Computed values

ScZnSn (space group Pnma)
functional: PET-MAD-S 1.6 (machine-learned potential)
Voigt–Reuss–Hill shear modulus: 35.32 GPa
isotropic Young's modulus in the Voigt–Reuss–Hill (VRH) scheme: 91.27 GPa
polycrystalline Poisson's ratio ν (Hill average): 0.292
aggregate compressional wave velocity V$_{P}$: 4.362 km s⁻¹
transverse wave speed c$_{T}$ in a polycrystalline solid: 2.364 km s⁻¹
Θ$_{D}$ (elastic): 289.1 K

Ga6AlN7 (space group R3m)
functional: GFN1-xTB (tight binding)
Voigt–Reuss–Hill shear modulus: 54.09 GPa
isotropic Young's modulus in the Voigt–Reuss–Hill (VRH) scheme: 136.9 GPa
C$_{11}$: 179.1 GPa
C$_{12}$: 61.80 GPa
C$_{13}$: 51.49 GPa
C$_{33}$: 189.9 GPa

Be$_{3}$HgS$_{4}$ (space group P-43m)
functional: MACE-MPA-0 (machine-learned potential)
Voigt–Reuss–Hill shear modulus: 36.45 GPa
isotropic Young's modulus in the Voigt–Reuss–Hill (VRH) scheme: 93.69 GPa
C$_{11}$: 107.7 GPa
C$_{12}$: 55.28 GPa
C$_{44}$: 45.47 GPa
polycrystalline Poisson's ratio ν (Hill average): 0.285

In$_{4}$Bi$_{3}$SbS$_{8}$ (space group R-3m)
functional: MACE-MPA-0 (machine-learned potential)
Voigt–Reuss–Hill shear modulus: 19.28 GPa
isotropic Young's modulus in the Voigt–Reuss–Hill (VRH) scheme: 52.88 GPa
C$_{11}$: 94.38 GPa
C$_{12}$: 53.17 GPa
C$_{13}$: 35.62 GPa
C$_{33}$: 197.4 GPa